Crystal; Symmetry; Case; Method; Remark; E_f [eV]
GeSSe; -; neutral germanium-site vacancy (V_{Ge}) in a sheet, supercell size: 48 atoms, reference: pure elements; DFT (r2SCAN); doubtful: it includes the strain energy of another functional's geometry; 2.28
monoclinic ordered Cd0.4Zn0.6S; Cm; neutral sulfur-site vacancy (V_{S}) (site 5 of 5), supercell size: 30 atoms, reference: pure elements; DFT (PBE); -; 3.41
trigonal Hf2ZrCN2; P3m1; neutral native nitrogen interstitial (N_{i}), supercell size: 24 atoms, reference: pure elements; PET-OMat-S (machine-learned potential); -; 2.52
Y2Ga2AlInN6; P1; neutral N vacancy (site 4 of 6), 36-atom cell, from the pure elements; DFT (r2SCAN); doubtful: it includes the strain energy of another functional's geometry; 3.32
orthorhombic MgCuAl2; Cmcm; neutral magnesium-site vacancy (V_{Mg}), supercell size: 32 atoms, reference: pure elements; PET-OMAD-S (machine-learned potential); -; 1.34
hexagonal NbWSe4; P-6m2; neutral niobium antisite on the tungsten site (Nb_{W}), supercell size: 24 atoms, reference: pure elements; rev-vdW-DF2; -; -0.98
Si3GeO8; C2; neutral Si vacancy (site 2 of 2), 24-atom cell, from the pure elements; DFT (PBE); -; 15.67
Na2O; Fm-3m; neutral Na vacancy, 48-atom cell, O-rich; rev-vdW-DF2; doubtful: it includes the strain energy of another functional's geometry; 0.33
rhombohedral ordered Mg0.8Zn0.2O; R-3m; neutral magnesium-site vacancy (V_{Mg}) (site 1 of 2), supercell size: 40 atoms, reference: pure elements; SevenNet-0+D3(BJ) (machine-learned potential); -; 7.83
CuAu-I ordered In0.5Ga0.5As; P-4m2; neutral lithium interstitial (Li_{i}), supercell size: 32 atoms, reference: pure elements; DFT (PBEsol); doubtful; -0.10
trigonal In3PAs2; P3m1; neutral phosphorus-site vacancy (V_{P}), supercell size: 24 atoms, reference: pure elements; DFT (PBEsol); doubtful; 2.25
tetragonal Y2AuCuSb4; P-4m2; neutral copper antisite on the yttrium site (Cu_{Y}), supercell size: 32 atoms, reference: pure elements; DFT (PBEsol); -; 3.91
trigonal Hg3STe2; P3m1; neutral tellurium-site vacancy (V_{Te}) (site 1 of 2), supercell size: 24 atoms, reference: pure elements; DFT (PBE); -; 1.72
monoclinic Hf2ZrTiO8; Pm; neutral oxygen-site vacancy (V_{O}) (next to 1 Hf and 2 Zr), supercell size: 24 atoms, reference: pure elements; DFT (PBE); doubtful: it includes the strain energy of another functional's geometry; 5.64
PdTe2; Pa-3; neutral Pd vacancy, 24-atom cell, Te-rich; PET-OMat-S (machine-learned potential); doubtful: it includes the strain energy of another functional's geometry; 0.06
tetragonal Zn2SiGeAs4; I-4; neutral arsenic-site vacancy (V_{As}), supercell size: 40 atoms, reference: pure elements; PBE+D3; doubtful: it includes the strain energy of another functional's geometry; 2.13
trigonal TaMoN2; P3m1; neutral tantalum-site vacancy (V_{Ta}) (site 1 of 2), supercell size: 32 atoms, reference: pure elements; PET-OMAD-S (machine-learned potential); -; 2.73
trigonal ordered In0.5Ga0.5P; P3m1; neutral phosphorus antisite on the indium site (P_{In}), supercell size: 36 atoms, reference: pure elements; DFT (PBEsol); -; 1.67
Sn2Ge5Si; R3m; neutral Ge vacancy (site 1 of 5), 32-atom cell, from the pure elements; SevenNet-0 (machine-learned potential); -; -0.21
SnGe6Si; P3m1; neutral Ge-on-Si antisite, 32-atom cell, from the pure elements; DFT (LDA); doubtful: it includes the strain energy of another functional's geometry; -0.16
monoclinic NbS2Cl2; C2/m; neutral sulfur antisite on the chlorine site (S_{Cl}), supercell size: 30 atoms, reference: pure elements; PET-OMat-S+D3(BJ) (machine-learned potential); -; 1.60
triclinic SiO2; P1; neutral oxygen-site vacancy (V_{O}) (site 1 of 8), 24-atom cell, Si-rich growth conditions; MACE-MPA-0 (machine-learned potential); -; 1.67
trigonal In3GaAl2N6; P3m1; neutral gallium antisite on the aluminum site (Ga_{Al}) (site 1 of 2), supercell size: 36 atoms, reference: pure elements; SevenNet-0 (machine-learned potential); -; 1.60
rhombohedral Sc6InN7; R-3m; neutral scandium-site vacancy (V_{Sc}) (site 1 of 3), supercell size: 42 atoms, reference: pure elements; DFT (PBEsol); -; 9.73